Calculated properties

rev-vdW-DF2 gives H2 adsorbed on Mo(321) with an Cl precoverage of 7.2 nm⁻² (surface cell area 1.11 nm²) a nearest-neighbour H_ads–Mo_surf distance of 1.93 Å and a H–H bond length in the adsorbate of 0.85 Å.
DD-PBE0 on HSE06 geometries gives Lu(Hf) in m-HfO2 (charge +1, spin 1, about C1 symmetry, nucleus: O with 2 Hf at 2.14 to 2.17 Å and 1 Lu at 2.35 Å, with the most spin) (remark: a lower, rearranged state exists) an isotropic ¹⁷O hyperfine constant A_iso of -20.6 MHz, an electron–nuclear dipolar coupling constant T for ¹⁷O (A∥ = A_iso + 2T) of -58.9 MHz, a nuclear quadrupole coupling constant of ¹⁷O of -14.2 MHz and a net spin within the atom's Voronoi cell of 0.792 electrons.
DFT-r2SCAN predicts that B on C's site with added H near the interface of SiO2 on the polar faces of 4H-SiC (1.3 Å into the 4H-SiC from interface 1, the Si face, (0001), of 4H-SiC against SiO2) (remark: one site in one model; its depth differs with its charge; not checked against measurements) has a passivation reaction energy Er w.r.t. H2 molecules, with the Fermi energy at the centre of the 4H-SiC band gap (negative values exothermic) of 0.13 eV.
r²SCAN+rVV10 predicts that Cu(i) in orthorhombic Sb2Se3 [Pnma] has a net atomic charge of Cu from Bader analysis, defect charge state +3 of 0.45 e, a net atomic charge of Cu from Bader analysis, defect charge state +1 of 0.36 e and a net atomic charge of Cu from Bader analysis, defect charge state -1 of 0.29 e.
r²SCAN+rVV10 gives the clean TiC(100) surface with an adsorbed Bi_6 cluster (energetically best arrangement flat on the substrate) a minimum Bi-Bi interatomic distance in the cluster of 3.17 Å, a nearest-neighbor distance to a surface C atom of 2.26 Å, a Bader net charge on the supported cluster (positive = electron-deficient) of 0.68 e, a ms of the cluster (Hirshfeld, net) of 0.0 μB and an adhesion energy relative to the free cluster frozen in its supported geometry (positive = bound) of 10.04 eV.
DFT-PBEsol gives diffusion of the interstitial O along the (112)[1-10] symmetric tilt grain boundary in θ-CuAl2 (remark: not checked against measurements) a point-defect segregation energy from bulk CuAl2 (negative if exothermic) of -0.15 eV.
harmonic transition-state theory on rev-vdW-DF2 predicts that the reaction SiH3CH3* → CH3* + SiH3* on Si-terminated Mo3Si(110) precovered with 7.4 CH3 per nm² (surface cell area 1.35 nm²) (remark: this method missed its lab check on clean surfaces' barriers; the layer rearranges into a lower form than its reference; the layer has a lower arrangement that the search missed; the layer rearranges into a higher form than its reference, and a lower one may exist) has a base-10 logarithm of the per-site reverse rate constant in s⁻¹ at 300 °C and unit coverages of 10.4.
LAK on r²SCAN geometries predicts that a Ga atom (bonded to 5 O; 3.62 Å from the defect) at interstitial H (charge +1; as a hydroxyl; nearest metals Ga at 2.5 Å, Ga at 2.5 Å, Ga at 2.6 Å, Ga at 2.8 Å and Ga at 2.8 Å) in amorphous Ga2O3 (remark: such values missed their lab check; a learned potential made the glass) has a C_Q(⁷¹Ga) of 27.8 MHz.
DD-PBE0 on HSE06 geometries predicts that W on Hf's site next to a vacancy of O in HfZrO4 [Pc] (polar orthorhombic phase, Hf and Zr in alternate (001) planes, charge +1, spin 1/2, on the O site with 2 Hf and 2 Zr at a mean 2.19 Å, about C1 symmetry, nucleus: Zr with 7 O at 2.02 to 2.27 Å, 3.44 Å from the atom with the most spin) has a net spin within the atom's Voronoi cell of 0.007 electrons.
r²SCAN with half a core hole predicts that an O atom (neighbours Ga at 1.85 Å (which has 4 O), Ga at 1.86 Å (4 O), Zn at 2.03 Å (4 O); 3.43 Å from the defect) at an O vacancy (charge 0; the missing O was bonded to 1 In, 1 Ga and 1 Zn; nearest metals In at 1.3 Å, Ga at 1.7 Å, Zn at 3.2 Å, In at 3.4 Å and Zn at 3.5 Å) in amorphous In-Ga-Zn oxide (In:Ga:Zn = 1:2:1) (remark: such values missed their lab check; a learned potential made the glass; includes a lasting rearrangement of the glass) has an O K-edge XAS onset shift vs. the same atom in the defect-free structure of 0.28 eV and a shift of the intensity-weighted mean energy of the O K-edge absorption vs. the same atom with the defect absent of 0.15 eV.
r²SCAN with semicore states gives an O atom (bonded to 2 In and 2 Ga at 1.88 to 2.61 Å) in amorphous In-Ga-Zn oxide (In:Ga:Zn = 2:3:1) (defect-free, quenched sample 7) (remark: such values missed their lab check; a learned potential made the glass) a ¹⁷O NMR quadrupolar coupling parameter C_Q of 4.58 MHz.
transition-state theory on r²SCAN+rVV10 predicts that an isolated Mg adatom at the B-type step (triangular microfacet) on Cu(111) (remark: this method missed its lab check on barriers; only a scale, as the barrier is under 3 kT) has a single-path rate of terrace migration by hopping at 25 °C of 8e+11 s⁻¹, a single-path rate of terrace migration by hopping at 100 °C of 9.5e+11 s⁻¹, a single-path rate of terrace migration by hopping at 250 °C of 1.2e+12 s⁻¹ and a single-path rate of terrace migration by hopping at 400 °C of 1.3e+12 s⁻¹.
DFT-PBEsol predicts that monoclinic (P21/c) ZrO2 with Sc on 12.5% of the cation sites and compensating vacancies on 3.12% of the O sites (clamped to the polar phase's (001) plane at 0% biaxial strain, in its own lowest orientation, one quasi-random Zr28Sc4O62 cell) (remark: not checked against measurements) has a mean static dielectric constant at fixed strain of 19.7, a clamped out-of-plane static dielectric constant with the long axis normal to the film and the 2-fold axis in-plane of 17.2, an average ion-clamped dielectric constant ε∞ of 5.19, a smallest eigenvalue of the static εr tensor at zero strain change of 16.8, an intermediate principal component of the static permittivity tensor (clamped) of 21.0 and a largest eigenvalue of the static dielectric tensor at fixed strain of 21.3.
G0W0@r²SCAN + r²SCAN+rVV10 relaxation energies gives Si on Se's site in Ge4Se3S [P-1] (an ordered alloy, on the 2i site with 3 Ge neighbours at a mean 2.57 Å) (remark: not converged with the cell's size; not checked against measurements) a (0/2-) thermodynamic transition level above the valence band edge of 0.64 eV.
harmonic transition-state theory on RPBE//rev-vdW-DF2 gives the reaction (CH3)2NNH2* → N(CH3)2* + NH2* on Rh(111) precovered with 1.3 hfac per nm² (1.57 nm² cell, hfac: hexafluoroacetylacetonate) (remark: any barrier to entering the layer is left out; may be too fast, as any rise to the separated fragments isn't counted) a log₁₀ of the reaction probability per gas-surface collision at 300 °C, without blocking by the layer of -1.8.
DFT-HSE06 gives B on Si's site next to Si on N's site in β-Si3N4 [P63/m] (charge +1, spin 1/2, on the N site with 3 Si at a mean 1.73 Å, about C1 symmetry, nucleus: Si with 4 N at 1.72 to 1.75 Å, 4.04 Å from the atom with the most spin) (remark: the isotropic part lacks core polarization) an isotropic part of the ²⁹Si hyperfine tensor of -19.9 MHz and an anisotropic ²⁹Si hyperfine constant b (A∥ = a + 2b) of -2.08 MHz.